Calculated properties

Calculations on RuO4 adsorbed on a full inhibitor layer of 1,3-dimethylimidazol-2-ylidene (bound by IMe + H* → C5H9N2*; 0.7 per nm²) on amorphous SiO₂ with 4.1 OH/nm² (1.45 nm² supercell) with r2SCAN+rVV10 (remark: not checked against measurements; one patch of a glass that a learned potential made; the slab has a lower form) yield an adsorption energy for molecular (undissociated) adsorption, negative if favourable of -0.69 eV. With HSE06-D3(BJ)//r2SCAN+rVV10, we obtain for the reaction MgH* + Cl* → Mg vacancy + MgHCl(g) at a top Mg atom (originally bonded to 5 Cl) on MgCl₂(101̄4) facet (1.56 nm² surface cell) (remark: not checked against measurements) an etch product desorption energy of 3.04 eV. With r2SCAN, we obtain for a Ga atom (bonded to 4 O; to 5 O without the defect; 2.29 Å from the defect) at an O vacancy holding one H (charge +1; as H on metal; the missing O was bonded to 2 In, 1 Ga and 1 Zn; nearest metals In at 2.1 Å, In at 2.3 Å, Ga at 2.3 Å, Zn at 3.0 Å and Zn at 3.4 Å) in amorphous mixed oxide of indium, gallium and zinc in the atomic proportions 2:1:3 (remark: not checked against measurements; a learned potential made the glass; without the cell's charged background, about 0.2 eV higher per unit of positive charge; with the core hole its sign may differ) a Ga 1s binding energy shift in the initial-state approximation, relative to the Ga mean in the pristine film of 0.06 eV and an initial-state Ga 1s core-level shift (CLS) from the same atom's binding energy in the pristine structure of 0.22 eV. Calculations on the reaction MoOF4 → MoOF3* + F* at a full inhibitor layer of acetylacetone (enol) (bound by Hacac + NH2* → C5H7O2* + NH3; 3.4 per nm²), less one molecule per cell, on amorphous Si3N4 with 4.3 NH2 and 4.3 NH per nm² (1.16 nm² cell) with r2SCAN+rVV10 (remark: not checked against measurements; its edge-sharing tetrahedra may be unusually reactive; one patch of a glass that a learned potential made; other bonds change too; the slab has a lower form) yield an energy of the adsorbed products relative to the separated reactants of -1.32 eV. Calculations on substitutional platinum on the zirconium site in monoclinic zirconium oxide (net charge -2 e) with r2SCAN yield an O Bader charge averaged over 2 atoms of the type with the lower signed value among 2 types 2.0 Å from the defect center of -1.21 e, a Bader charge of one O atom 2.0 Å from the defect center (higher value of the 2 types at that distance) of -1.16 e, a Bader atomic charge at a single O site (distance to defect centre: 2.1 Å) of -1.23 e, a Bader atomic charge at a single Zr site (distance to defect centre: 2.9 Å) of 2.62 e, a Bader atomic charge at a single O site (distance to defect centre: 3.0 Å) of -1.23 e and an average Bader charge of 3 O atoms 3.1 Å from the defect center of -1.30 e. Calculations on self-trapped holes (a peroxide at charge +2) in amorphous In-Ga-Zn oxide (In:Ga:Zn = 2:1:1) (on atoms within a few Å of an O site at the top of the valence band, originally bonded to Ga at 1.94 Å, Zn at 1.95 Å, In at 2.06 Å) with HSE06 (relaxed in HSE06) (remark: a learned potential made the glass; not checked against measurements, and a related check on crystals missed; one site in one model) yield a transition level (2+/0) below Ec of 1.40 eV, a double donor level (2+/+) below Ec of 0.99 eV, a donor level (+/0) below Ec of 1.81 eV, a transition level (2+/0) above Ev of 1.12 eV, a double donor level (2+/+) above Ev of 1.53 eV and a donor level (+/0) above Ev of 0.71 eV. With PBEsol, we obtain for an adsorbed iridium cluster of 2 atoms on single-layer WS₂ (adsorbed without reacting with the surface) (remark: the same calculation in r2SCAN+rVV10 missed its lab check; rests on an intact structure that is metastable against reacting with the surface; the flat form isn't level) an energy of the heaped or upright form less the flat-lying form of 0.24 eV. Calculations on an N atom (bonded to H and 2 Si) of intact adsorbed SiMe3(NHSiMe3) on bare (0001)-oriented ruthenium surface (adsorbed at an areal density of 0.99/nm²) with PBEsol ΔSCF on r2SCAN+rVV10 geometries (remark: its lab check passed, but had no case like this; at best metastable, as a reacted form is lower) yield a binding energy of the N 1s photoemission line (zero at the Fermi level, calibrated using one measured line) of 397.40 eV. With r2SCAN+rVV10, we obtain for a free-standing (110) slab of polar orthorhombic (Pca21) HfO₂ with 8 cation layers (polar axis along c, 1 O per surface replaced by 2 Cl each, per 36 Å² cell) (remark: not checked against measurements) a relative polar displacement (film center/bulk, along P_bulk) of 90 %, a magnitude of the lateral cation–anion polar displacement at the film's mid-thickness of 0.259 Å and a magnitude of the out-of-plane cation off-centering relative to the anions at the slab center of 0.000 Å. With PBEsol, we obtain for TiO₂ with a rutile-type crystal structure (epitaxial (111) film, misfit strain 0%, I212121 symmetry, a ≤ b in the ideal rutile setting) (remark: the same calculation in PBEsol on the r2SCAN+rVV10 structure missed its lab check; its symmetry isn't settled) an electronic dielectric constant along a of 7.29, a high-frequency dielectric constant along b of 7.29 and an ε∞ (E ∥ c) of 8.80. Calculations on an intermediate (IM) formed from CrO₂Cl₂ and SiH₂ en route to the insertion product CrO₂(SiH₂Cl)Cl in the gas phase (singlet, both breaking and forming bonds present) with ωB97X-D3(BJ) yield a Cr–Cl distance (bond broken in the reaction) of 2.34 Å, a Mayer bond order (MBO) of the Cr–Cl bond cleaved during the reaction of 0.62, a separation of the chromium and silicon atoms between which the reaction forms a bond of 2.61 Å, a chromium-silicon bond order from Mayer analysis for the bond that the reaction forms of 0.55, a separation of the silicon and chlorine atoms between which the reaction forms a bond of 2.22 Å and a silicon-chlorine bond order from Mayer analysis for the bond that the reaction forms of 0.74. Calculations on aqueous [Ba(C3H2O4)(H2O)6] (distorted dodecahedral, singlet, ligand bound by 2 carboxyl O; ligand, in any protonation state: malonate) with ωB97M-V/SMD//B3LYP-D4 with no outer waters yield a HOMO level of -9.611 eV, a lowest unoccupied MO energy (orbital may be spatially diffuse) of 0.329 eV, a gas-to-solution transfer energy (continuum solvent model) of -307.3 kJ/mol and a dipole moment μ of 26.25 D. Calculations on the complex formed by substitutional tin on the indium site and an indium-site vacancy in c-indium sesquioxide (charge -1, spin 1/2, on the In site with 6 O at a mean 2.18 Å and the In site with 6 O at a mean 2.19 Å, about C1 symmetry, nucleus: In with 6 O at 2.16 to 2.20 Å, 2.2 Å from the atom with the most spin) with r2SCAN on HSE06 geometries (remark: this charge is never the stable one) yield an e²Qq/h of ¹¹⁵In of 159 MHz and a Voronoi atomic spin population ρ of -0.006 electrons. With optB88-vdW//rev-vdW-DF2, we obtain for the reaction of adsorbed ScI with adsorbed H to give adsorbed Sc and adsorbed HI on Al/Sc-terminated Al₃Sc(111) (remark: the same calculation in rev-vdW-DF2 missed its lab check; no saddle, and the path may rise further; the top lies below the separated reactants or products) a maximum energy along the proposed reaction path, relative to the separately adsorbed reactants of 2.58 eV. With ωB97M(2)//PBE0-D3(BJ), we obtain for the gas-phase reaction AlMe2(NiPr2) → AlMe2(NHiPr) + propene (remark: not checked against measurements) a one-step enthalpy of the transition state relative to the reactants at 298 K of 281.2 kJ/mol. With r2SCAN, we obtain for an O atom (bonded to 1 In and 2 Zn; 3.13 Å from the defect) at interstitial H (charge +1; as a hydroxyl; nearest metals In at 2.5 Å, Zn at 2.7 Å, In at 2.8 Å, Ga at 2.9 Å and In at 3.1 Å) in amorphous In-Ga-Zn oxide (In:Ga:Zn = 2:1:2) (remark: not checked against measurements; a learned potential made the glass; without the cell's charged background, about 0.2 eV higher per unit of positive charge; with the core hole its sign may differ) an O 1s binding energy shift in the initial-state approximation, relative to the O mean in the pristine film of 0.02 eV and an initial-state O 1s core-level shift (CLS) from the same atom's binding energy in the pristine structure of 0.16 eV. Calculations on polar Pca2₁ Hf₀.₅Zr₀.₅O₂ containing Mg on 3.12% of cation sites together with compensating O-site vacancies on 1.56% of O sites ((001) film, -2% biaxial strain, one Zr₁₆Hf₁₅MgO₆₃ SQS, lowest-barrier unconstrained switching path found, 32 f.u.) with HSE06 on r2SCAN+rVV10 geometries yield a theoretical energy band gap (at the transition state) of 5.37 eV. With transition-state theory on r2SCAN+rVV10 (no better than guessing on published processes), we obtain for the initial uptake of tetrakis(dimethylamido)titanium after the inhibitor acetic acid (100 Pa; a layer with a one-molecule gap in each cell wherever it stays) on bare Ru(0001) versus amorphous Si₃N₄ with 4.3 NH₂ and 4.3 NH per nm² (at 10 Pa precursor) (remark: this method missed its lab check on sticking probabilities; first steps on ideal surfaces, not a film's selectivity; one patch of a glass that a learned potential made; the slab has a lower form; this approach missed its lab check on selectivity; uptake on Ru(0001) is rough; uptake on Si3N4 is rough) a log10 of the uptake rate ratio of Ru(0001) to Si₃N₄ at 150 °C of -7.6, a log10 of the uptake rate ratio of Ru(0001) to Si₃N₄ at 250 °C of -6.7 and a log10 of the uptake rate ratio of Ru(0001) to Si₃N₄ at 350 °C of -6.1. With HISS + transition-state theory with a kT/h prefactor, we obtain for a Si dangling bond (backed by two Si and one Ge, a centre of the Pb family) near the interface of SiO₂ on Si₀.₇₅Ge₀.₂₅(001) coherently strained to Si (0.9 Å into the Si0.75Ge0.25 from interface 1, total charge +1, reaction: Si-H → bare Si + H in a nearby bond) (remark: one path at one site in one model; more than one step, with one saddle converged; the products have a lower arrangement; the same calculation in HSE06 missed its lab check) a log10 of the ZPE-corrected reverse rate constant in s⁻¹ at 125 °C of 3.6 and a log10 of the ZPE-corrected reverse rate constant in s⁻¹ at 400 °C of 7.7. With HSE06 on r2SCAN geometries, we obtain for an In atom (bonded to 5 O and 1 H; to 6 O without the defect; 2.00 Å from the defect) at an O vacancy holding one H (charge +1; as H on metal; the missing O was bonded to 2 In and 2 Zn; nearest metals In at 2.0 Å, Zn at 2.2 Å, In at 2.3 Å, Zn at 2.6 Å and In at 3.4 Å) in amorphous mixed oxide of indium, gallium and zinc in the atomic proportions 4:2:3 (remark: such values missed their lab check, which had only other elements; a learned potential made the glass) an indium-115 quadrupolar coupling C_Q of 158 MHz. Calculations on gaseous Sn(acac)2⁺ (doublet, cation of: bis(acetylacetonato)tin) with ωB97X-D3(BJ) yield a Sn partial atomic charge (Hirshfeld) of 0.74 e, a Hirshfeld charge on each acetylacetonato ligand of 0.13 e, a Hirshfeld ρs(Sn) of 0.63 and a Hirshfeld spin population on each acetylacetonato ligand of 0.18. With ωB97M-V/SMD//B3LYP-D4, we obtain for the transformation of H₃PO₄ plus Te(GeH₃)(GeH₂OH) into P(O)(OH)₂(OGeH₂OH) plus TeH(GeH₃) under aqueous conditions (1 M undissociated species in pure water, implicit solvent only) (remark: checked against only a few measurements) a ΔG_rxn at 25 °C of 10.1 kJ/mol and an electronic energy change of the reaction of 13.7 kJ/mol. Calculations on the reaction H2* + I* → HI* + H* on Si-terminated hexagonal MoSi2(10-11) with rev-vdW-DF2 (remark: DFT didn't follow the whole path) yield a d(H–H) at the saddle point for the bond being cleaved of 1.08 Å, a length of the forming H-I bond in the transition state of 1.89 Å, a magnitude of the TS imaginary frequency with the slab atoms held fixed of 624 cm-1, a net adsorbate charge at the transition state from Bader analysis of -0.42 e and a zero-point energy contribution to the forward activation barrier of -0.06 eV. Calculations on substitutional copper on the silicon site in zinc-blende Si₀.₅Ge₀.₅ in F4̄3m (an ordered alloy, charge -2, spin 1/2, about Cs symmetry, nucleus: Ge with 4 Si at 2.40 to 2.41 Å, 3.99 Å from the atom with the most spin, mean of 2 alike) with r2SCAN on HSE06 geometries (remark: the isotropic part lacks core polarization) yield an isotropic ⁷³Ge hyperfine constant of -9.25 MHz and a uniaxial part (A∥ − A_iso)/2 of the Ge-73 hyperfine tensor of -1.59 MHz. With harmonic transition-state theory on rev-vdW-DF2, we obtain for the elementary step BHOH* + * → BOH* + H* on Mo(321) (remark: this method missed its lab check on barriers) a log10(kf/s⁻¹) at 200 °C of 11.9, a log10(kf/s⁻¹) at 300 °C of 12.1, a log10(kf/s⁻¹) at 400 °C of 12.3 and a log10(k_rev/s⁻¹) at 300 °C, per site at unit coverages of 9.0. Calculations on the bond-breaking step that turns adsorbed PF₂ into adsorbed PF plus fluorine adatom on Al/Ni-terminated NiAl(110) with r2SCAN+rVV10//rev-vdW-DF2 (remark: not checked against measurements) yield a reaction energy at infinite separation of the adsorbed species of -0.71 eV. Calculations on cubic Laves phase PbAu₂ (r2SCAN-optimized geometry) with LAK yield a ballistic-limit conductance per cross-sectional area, current crossing the (001) plane of 0.162 ×10¹⁵ S/m², a ballistic-limit conductance per cross-sectional area, current crossing the (110) plane of 0.173 ×10¹⁵ S/m² and a ballistic-limit conductance per cross-sectional area, current crossing the (111) plane of 0.178 ×10¹⁵ S/m². With r2SCAN+rVV10, we obtain for a free-standing (210) film of 8 cation layers cut from antipolar orthorhombic (Pbca) Hf0.5Zr0.5O2 (indexed on a 10.0 × 5.2 × 5.1 Å cell, Hf and Zr in alternate planes, bare) (remark: not checked against measurements) a distance between cation planes 7 and 8, counting from the side with the higher vacuum potential of 1.283 Å. Calculations on gaseous SiMeF2 (name: difluoro(methyl)silicon) with ωB97M-V without VV10//ωB97X-D3(BJ) yield an electric dipole moment of 2.19 D. With HSE06 on r2SCAN geometries, we obtain for an O atom (bonded to 1 In and 2 Ga; 2.65 Å from the defect) at an O vacancy holding two H (charge 0; as two H on metals; the missing O was bonded to 1 In and 2 Ga; nearest metals Ga at 1.8 Å, In at 2.1 Å, Ga at 2.5 Å, Zn at 3.3 Å and Ga at 3.4 Å) in amorphous mixed oxide of indium, gallium and zinc in the atomic proportions 2:3:1 (remark: such values missed their lab check; a learned potential made the glass) an oxygen-17 quadrupolar coupling C_Q of 4.98 MHz. With PBEsol ΔSCF on r2SCAN+rVV10 geometries, we obtain for a C atom (in C2H5O; bonded to 2 H, O and C) of reacted Si(OEt)4 (split into C6H15O3Si (on Si) and C2H5O (on Si)) on bare Si(100) slab with p(2×2) dimer buckling (adsorbed at an areal density of 0.85/nm²) (remark: not checked against measurements; other products may be lower) a core-level C 1s binding-energy shift (relative to C bonded to 2 H, O and C in gaseous Si(OEt)4) of -0.51 eV. With r2SCAN-D4//ωB97X-D3(BJ), we obtain for gaseous IrCl3 (remark: strong spin-orbit coupling is left out) a ΔEST (singlet minus triplet) of 32.8 kJ/mol.